C$_{7}$H$_{9}$N (C2/c), pressurized to 6 GPa by r²SCAN+D3(BJ) (remark: doubtful: the cell isn't fully relaxed) -> lowest zone-centre optic mode frequency (negative when imaginary) 35.48 cm-1
Sn$_{3}$HgSTe$_{3}$ (R3m) by MACE-MPA-0 (machine-learned potential) -> lowest zone-centre optic mode frequency (negative when imaginary) 13.67 cm-1
Fe$_{7}$Ni$_{9}$ (I4/mmm) by EAM (force field) (remark: not the ground state; doubtful: it relaxed to a cell whose proportions differ from the given one's by over 8%) -> lowest zone-centre optic mode frequency (negative when imaginary) 90.92 cm-1
Cr$_{3}$Ni (Cmmm) by PBEsol -> lowest zone-centre optic mode frequency (negative when imaginary) -44.45 cm-1
Fe7Pd (I4/mmm) by EAM (force field) -> lowest zone-centre optic mode frequency (negative when imaginary) 143.6 cm-1
AlB2-type WB2 (P6/mmm) by PET-OMat-S (machine-learned potential) -> lowest zone-centre optic mode frequency (negative when imaginary) 224.6 cm-1
TiPd5Si (P4/mmm) by HSE06 -> lowest zone-centre optic mode frequency (negative when imaginary) 101.6 cm-1
Ge7Si (P-4m2), -1% uniaxial strain along [100] by PET-OMAD-S (machine-learned potential) -> lowest zone-centre optic mode frequency (negative when imaginary) 67.55 cm-1